Relaxed structures from a DFT study of these cases:
- the reaction Cu* + Cl* + H2O(g) → Cu(OH)* + HCl(g) at a top Cu atom (originally bonded to 4 Cl) on CuCl2(001)
- the reaction Cu(OH)* + Cl* → Cu vacancy + CuCl(OH)(g) at a top Cu atom (originally bonded to 4 Cl) on CuCl2(001)
- the reaction Cu* + 2 Cl* → Cu vacancy + CuCl2(g) at a top Cu atom (originally bonded to 4 Cl) on CuCl2(001)
- the reaction Cu* + 2 Cl* + H2O(g) → Cu vacancy + CuCl(OH)(g) + HCl(g) at a top Cu atom (originally bonded to 4 Cl) on CuCl2(001)
- the etch reaction CuCl2(s) + H2O(g) → CuCl(OH)(g) + HCl(g) of bulk CuCl2 (C2/m)
- a top Cu atom (originally bonded to 4 Cl) carrying 1 OH (the surface has 1 Cl fewer) on CuCl2(001)

They can include metastable forms and reference structures, such as a clean host or a free molecule. Learned potentials proposed many of the starting structures, and made any amorphous part.

A slab (59 Cl, 30 Cu, 1 H and 1 O atoms, net moment 30 μB), relaxed in r2SCAN+rVV10 with the first 30 atoms held:
91
Lattice="13.0369 0 0 -2.5868 12.7777 0 0 0 27.5" pbc="T T F"
Cl 9.778 0.508 6
Cl 6.129 1.36 6
Cl 2.48 2.212 6.001
Cl 11.868 3.064 6
Cl 8.219 3.916 6
Cl 4.57 4.767 6.001
Cl 0.921 5.619 6
Cl 10.309 6.471 6
Cl 6.66 7.323 6.001
Cl 3.011 8.175 6
Cl -0.638 9.027 6
Cl 8.75 9.879 6
Cl 5.101 10.73 6
Cl 1.452 11.582 6
Cl -2.197 12.434 6.001
Cu 4.473 0.582 7.36
Cu 0.824 1.434 7.36
Cu 10.212 2.286 7.36
Cu 6.563 3.138 7.36
Cu 2.914 3.989 7.36
Cu -0.735 4.841 7.36
Cu 8.653 5.693 7.36
Cu 5.004 6.545 7.36
Cu 1.355 7.397 7.36
Cu 10.743 8.249 7.36
Cu 7.094 9.1 7.36
Cu 3.445 9.952 7.36
Cu -0.204 10.804 7.36
Cu 9.184 11.656 7.36
Cu 5.535 12.508 7.36
Cl 12.203 0.652 8.717
Cl 8.558 1.504 8.718
Cl 4.907 2.359 8.716
Cl 1.256 3.213 8.716
Cl 10.641 4.066 8.715
Cl 6.996 4.916 8.715
Cl 3.351 5.77 8.717
Cl -0.305 6.622 8.715
Cl 9.082 7.474 8.725
Cl 5.453 8.321 8.733
Cl 1.793 9.173 8.718
Cl -1.861 10.026 8.715
Cl 7.533 10.864 8.733
Cl 3.884 11.726 8.719
Cl 0.23 12.581 8.716
H 7.477 8.788 11.344
Cl 4.865 0.261 11.726
Cl 1.2 1.09 11.701
Cl 10.596 1.966 11.724
Cl 6.958 2.829 11.735
Cl 3.326 3.688 11.7
Cl -0.356 4.532 11.713
Cl 8.997 5.433 11.737
Cl 5.472 6.299 11.739
Cl 1.746 7.084 11.723
Cl 11.065 7.964 11.738
Cl 0.178 10.476 11.734
Cl 9.517 11.246 11.739
Cl 5.938 12.162 11.749
Cl 3.864 9.626 11.751
O 7.546 8.731 12.307
Cu 1.656 2.886 13.044
Cu 12.577 0.297 13.053
Cu 8.956 1.175 13.096
Cu 5.301 2.04 13.084
Cu 11.044 3.739 13.088
Cu 7.377 4.61 13.104
Cu 3.773 5.473 13.052
Cu 0.096 6.294 13.088
Cu 9.362 7.244 13.071
Cu 2.194 8.847 13.096
Cu -1.484 9.716 13.104
Cu 4.286 11.398 13.116
Cu 0.621 12.258 13.084
Cu 5.939 8.031 13.187
Cu 7.914 10.444 13.188
Cl 3.631 1.27 14.429
Cl -0.007 2.099 14.398
Cl 9.383 2.966 14.441
Cl 5.719 3.82 14.446
Cl 2.098 4.672 14.399
Cl 11.487 5.507 14.443
Cl 4.194 7.229 14.43
Cl 0.523 8.075 14.442
Cl -1.041 11.497 14.447
Cl 8.352 12.314 14.431
Cl 7.285 0.42 14.452
Cl 7.819 6.361 14.505
Cl 9.923 8.933 14.504
Cl 2.604 10.634 14.451
Cl 6.215 9.819 14.578

A slab (59 Cl, 30 Cu, 1 H and 1 O atoms, net moment 30 μB), relaxed in r2SCAN+rVV10 with the first 30 atoms held:
91
Lattice="13.0369 0 0 -2.5868 12.7777 0 0 0 27.5" pbc="T T F"
Cl 9.778 0.508 6
Cl 6.129 1.36 6
Cl 2.48 2.212 6.001
Cl 11.868 3.064 6
Cl 8.219 3.916 6
Cl 4.57 4.767 6.001
Cl 0.921 5.619 6
Cl 10.309 6.471 6
Cl 6.66 7.323 6.001
Cl 3.011 8.175 6
Cl -0.638 9.027 6
Cl 8.75 9.879 6
Cl 5.101 10.73 6
Cl 1.452 11.582 6
Cl -2.197 12.434 6.001
Cu 4.473 0.582 7.36
Cu 0.824 1.434 7.36
Cu 10.212 2.286 7.36
Cu 6.563 3.138 7.36
Cu 2.914 3.989 7.36
Cu -0.735 4.841 7.36
Cu 8.653 5.693 7.36
Cu 5.004 6.545 7.36
Cu 1.355 7.397 7.36
Cu 10.743 8.249 7.36
Cu 7.094 9.1 7.36
Cu 3.445 9.952 7.36
Cu -0.204 10.804 7.36
Cu 9.184 11.656 7.36
Cu 5.535 12.508 7.36
Cl 12.207 0.654 8.721
Cl 8.556 1.509 8.718
Cl 4.909 2.358 8.721
Cl 1.263 3.208 8.723
Cl 10.649 4.061 8.721
Cl 6.999 4.914 8.72
Cl 3.351 5.764 8.721
Cl -0.298 6.616 8.721
Cl 9.092 7.467 8.717
Cl 5.436 8.323 8.716
Cl 1.787 9.174 8.718
Cl -1.859 10.025 8.72
Cl 7.527 10.88 8.716
Cl 3.877 11.731 8.717
Cl 0.232 12.58 8.721
Cl 7.535 8.74 11.629
Cl 3.811 9.638 11.703
Cl 5.918 12.213 11.701
Cl 4.842 0.278 11.77
Cl 1.191 1.123 11.808
Cl 10.61 1.967 11.764
Cl 6.944 2.822 11.77
Cl 3.295 3.689 11.808
Cl -0.339 4.518 11.78
Cl 9.044 5.367 11.761
Cl 5.385 6.249 11.766
Cl 1.745 7.069 11.764
Cl 11.139 7.932 11.763
Cl 0.181 10.491 11.771
Cl 9.551 11.342 11.763
Cu 5.817 8.124 12.994
Cu 7.798 10.547 12.992
Cu 8.954 1.18 13.11
Cu 5.283 2.049 13.123
Cu 11.03 3.747 13.126
Cu 7.373 4.611 13.115
Cu 0.085 6.305 13.128
Cu 9.456 7.168 13.096
Cu 2.189 8.85 13.109
Cu -1.49 9.72 13.117
Cu 4.378 11.324 13.137
Cu 0.608 12.273 13.125
Cu 12.556 0.313 13.153
Cu 1.637 2.903 13.168
Cu 3.752 5.491 13.152
O 6.185 9.845 13.863
Cl 7.339 0.348 14.481
Cl 3.65 1.256 14.502
Cl -0.031 2.093 14.513
Cl 9.372 2.96 14.479
Cl 5.734 3.822 14.488
Cl 2.099 4.697 14.515
Cl 11.466 5.523 14.487
Cl 7.803 6.404 14.462
Cl 4.233 7.324 14.465
Cl 0.529 8.086 14.479
Cl 9.875 8.94 14.461
Cl 2.684 10.597 14.479
Cl -1.041 11.482 14.491
Cl 8.267 12.258 14.465
H 6.254 9.789 14.825

A slab (59 Cl, 30 Cu, 1 H and 1 O atoms, net moment 30 μB), relaxed in r2SCAN+rVV10 with the first 30 atoms held:
91
Lattice="13.0369 0 0 -2.5868 12.7777 0 0 0 27.5" pbc="T T F"
Cl 9.778 0.508 6
Cl 6.129 1.36 6
Cl 2.48 2.212 6.001
Cl 11.868 3.064 6
Cl 8.219 3.916 6
Cl 4.57 4.767 6.001
Cl 0.921 5.619 6
Cl 10.309 6.471 6
Cl 6.66 7.323 6.001
Cl 3.011 8.175 6
Cl -0.638 9.027 6
Cl 8.75 9.879 6
Cl 5.101 10.73 6
Cl 1.452 11.582 6
Cl -2.197 12.434 6.001
Cu 4.473 0.582 7.36
Cu 0.824 1.434 7.36
Cu 10.212 2.286 7.36
Cu 6.563 3.138 7.36
Cu 2.914 3.989 7.36
Cu -0.735 4.841 7.36
Cu 8.653 5.693 7.36
Cu 5.004 6.545 7.36
Cu 1.355 7.397 7.36
Cu 10.743 8.249 7.36
Cu 7.094 9.1 7.36
Cu 3.445 9.952 7.36
Cu -0.204 10.804 7.36
Cu 9.184 11.656 7.36
Cu 5.535 12.508 7.36
Cl 12.206 0.654 8.718
Cl 8.555 1.508 8.718
Cl 4.901 2.363 8.719
Cl 1.266 3.211 8.724
Cl 10.651 4.06 8.723
Cl 6.999 4.914 8.721
Cl 3.356 5.758 8.726
Cl -0.3 6.615 8.718
Cl 9.088 7.47 8.719
Cl 5.442 8.314 8.724
Cl 1.786 9.178 8.712
Cl -1.861 10.027 8.716
Cl 7.528 10.876 8.72
Cl 3.876 11.735 8.712
Cl 0.228 12.584 8.715
Cl 4.826 0.331 11.694
Cl 6.915 2.886 11.744
Cl 1.692 7.165 11.666
Cl 3.818 9.72 11.654
Cl 0.139 10.538 11.717
Cl 5.91 12.25 11.732
Cl 1.168 1.187 11.751
Cl 10.604 1.994 11.75
Cl -0.21 4.439 11.768
Cl 9.061 5.398 11.758
Cl 11.115 7.953 11.754
Cl 7.398 8.756 11.789
Cl 9.532 11.352 11.77
Cl 5.239 6.09 12.108
Cu 0.575 12.315 13.046
Cu 12.56 0.338 13.146
Cu 8.947 1.225 13.109
Cu 5.341 2.026 13.124
Cu 1.467 2.92 13.113
Cu 11.093 3.735 13.124
Cu 7.394 4.646 13.11
Cu 0.217 6.271 13.118
Cu 9.477 7.175 13.124
Cu 5.602 8.159 13.05
Cu 2.277 8.805 13.109
Cu -1.468 9.721 13.106
Cu 7.877 10.547 13.123
Cu 4.241 11.467 13.056
Cl 2.246 4.663 14.141
O 4.012 7.72 14.081
Cl 3.528 1.399 14.328
Cu 4.436 5.821 14.296
Cl 7.223 0.487 14.426
Cl 11.563 5.509 14.447
Cl 2.592 10.687 14.404
Cl -1.039 11.521 14.447
Cl 9.383 2.998 14.461
Cl 5.765 3.786 14.537
Cl 7.879 6.356 14.52
Cl 0.588 8.072 14.462
Cl 9.914 8.955 14.477
Cl 6.184 9.848 14.481
Cl 8.295 12.331 14.477
Cl -0.107 2.077 14.568
H 4.072 8.039 14.998
Cl 4.451 6.07 16.454

A molecule (1 Cl, 1 Cu, 1 H and 1 O atoms, net moment 1 μB), relaxed in r2SCAN+rVV10:
4
pbc="F F F"
Cu -0.083 -0.257 -0.425
Cl -0.204 -0.665 -2.409
O -0.003 0.021 1.285
H 0.289 0.901 1.549
